First-principles data

With r²SCAN, we obtain for InP<sub>3</sub>O<sub>9</sub> [Cc] a largest longitudinal e of 0.29 C/m², a largest longitudinal d of 5.3 pC/N, a largest shear d of 6.7 pC/N, a size of hydrostatic d of 3.6 pC/N, a largest longitudinal g of 109 mV m/N and a largest thickness coupling k2 of 2.7 %.